Simulation summary

Sc₂Rh₅SiB₂ in P4/mbm, No. 127
functional: r²SCAN
⟨V_Bader⟩(Sc): 9.6 Å^3
⟨V_Bader⟩(Rh): 16.4 Å^3
⟨V_Bader⟩(Si): 12.2 Å^3
⟨V_Bader⟩(B): 7.7 Å^3

Y₆Rh₅Ir in Cmmm, No. 65
functional: r²SCAN
electronic DOS at the Fermi energy: 0.38 per eV per atom

LaPtGa₂Al in Imm2, No. 44
functional: r²SCAN
modulus of rigidity (G): 45.5 GPa
Young modulus: 118 GPa
negative ratio of transverse to axial strain: 0.30
ρ: 8.29 g/cm³
hydrostatic bulk modulus: 97.7 GPa
Ranganathan–Ostoja-Starzewski anisotropy index: 0.13

AgPb₂BrCl₄ in C2/m, No. 12
functional: r2SCAN+rVV10
mean atomic volume: 25 Å³ per atom

Sr2Ag(PO4)2 in C2/m
functional: r²SCAN
density of states effective mass for electrons: 5.0 m0
effective density of states for electrons at T = 300 K: 2.8e+20 per cm³
energy distance to the next-lowest conduction band with the same spin orientation: 3.30 eV
hole effective mass: 3.1 m0
valence band DOS mass: 4.9 m0
effective density of states for holes at T = 300 K: 2.7e+20 per cm³

BaYInO₄ in P2₁/c, No. 14
functional: r²SCAN
Ba 5p electron count per atom (filled states): 5.9
occupied Ba 5p band centre relative to the VBM: -10.61 eV
Y 4d electron count per atom (filled states): 1.2
occupied Y 4d band centre relative to the VBM: -2.17 eV
In 5s electron count per atom (filled states): 0.5
occupied In 5s band centre relative to the VBM: -4.88 eV

LiRhAl₂ in Fm-3m, No. 225
functional: r²SCAN
remark: metallic, and in good metals electrons carry most of the heat
Wiedemann–Franz electronic thermal conductivity at 300 K: 84 W/m·K
B/G ratio: 1.98
longitudinal speed of sound: 6.57 km/s
v_t: 3.60 km/s
average sound velocity: 4.02 km/s
Debye temp.: 503 K
minimum lattice thermal conductivity κ_min: 1.4 W/m·K

Co5PdPt2 in I4/mmm
functional: r²SCAN
palladium site moment: 0.36 μB
platinum site moment: 0.38 μB

hexagonal Ce₃Al
functional: r²SCAN
L* (CIELAB colour): 83
a* coordinate in CIELAB color space: 0.00
CIELAB yellow-blue coordinate b*: 2
CIELAB chroma: 2

TiMo2GaC2 in P63/mmc
functional: r²SCAN
⟨V_Bader⟩(Ti): 7.7 Å^3
⟨V_Bader⟩(Mo): 13.8 Å^3
⟨V_Bader⟩(Ga): 16.0 Å^3
⟨V_Bader⟩(C): 10.4 Å^3

ordered Mg₀.₆₂₅Zn₀.₃₇₅ in C2/m, No. 12
functional: r²SCAN
real part of the dielectric function at 633 nm: -33
Im(ε) at 633 nm: 14

Ba₂Pt₅Si in I4mm, No. 107
functional: r²SCAN
real part of the dielectric function at 633 nm: 1.3
Im(ε) at 633 nm: 19

TaCo₅ in Cmmm, No. 65
functional: r²SCAN
mean atomic volume: 12 Å³ per atom

Nb₆FePt in Pm-3, No. 200
functional: r²SCAN
⟨V_Bader⟩(Nb): 16.0 Å^3
⟨V_Bader⟩(Fe): 16.6 Å^3
⟨V_Bader⟩(Pt): 23.2 Å^3

C₁₄H₁₄Cl₂N₂OZn in P-1, No. 2
functional: r2SCAN+rVV10
d_NN(H–C): 1.08 angstrom
d_NN(N–C): 1.29 angstrom
d_NN(C–O): 1.33 angstrom
first-neighbor distance r(C–C): 1.38 angstrom
d_NN(N–Zn): 2.03 angstrom
d_NN(Zn–Cl): 2.20 angstrom

EuIrIn4 in Cmcm
functional: r²SCAN
free-carrier plasma energy without interband screening: 3.31 eV
lowest principal unscreened plasma frequency: 2.90 eV
energy of the lowest-lying plasmon: 12.05 eV
localized surface plasmon resonance quality factor −ε_1/ε_2 at 633 nm: 0.25
α_s (opaque sample): 36 %
visible light transmittance of a 10 nm film: 24 %